Q: What does r2SCAN+rVV10 give for a two-dimensional crystal of manganese phosphorus trisulfide (C2/m) (1 ML) (remark: not the ground state)?
A: The cleavage energy is 0.3 J m-2.

Q: What does SevenNet-l3i5 (machine-learned potential) give for a neutral Cu interstitial in Al4Se3S (P3m1) (32-atom cell, from the pure elements) (remark: doubtful: it includes the strain energy of another functional's geometry)?
A: The formation energy E_f is 0.2 eV.

Q: What does RPBE+D3 give for a two-dimensional crystal of BiSbSeTe2 (R3m) (1 ML)?
A: The CBM effective mass is 0.11 m_e.

Q: What does MACE-MPA-0 (machine-learned potential) give for a P_C center in 211 MAX phase Zr2AlC (sublattice concentration 1/8)?
A: The substitution energy is 0.2 eV.

Q: What does r2SCAN meta-GGA give for MnFe2Co (Imm2) (remark: doubtful: it includes the strain energy of another functional's geometry)?
A: The formation enthalpy is 0.0 eV atom⁻¹.

Task: estimate the r2SCAN+rVV10 result for the (001) surface of Li2Pt3B (P4332) (10.1 Å thick film) (remark: doubtful: it includes the strain energy of another functional's geometry).
Answer: surface formation energy 1.7 J m-2

Q: What does DFT (PBE) give for a two-dimensional crystal of chromium(III) bromide (R-3) (1 ML)?
A: The VBM depth below vacuum is 6.2 eV.

Q: What does r2SCAN meta-GGA give for ordered Cs0.5Rb0.5PbCl1.5I0.5Br (Pmm2)?
A: The hole conductivity effective mass (directional harmonic mean) is 0.209 m_e.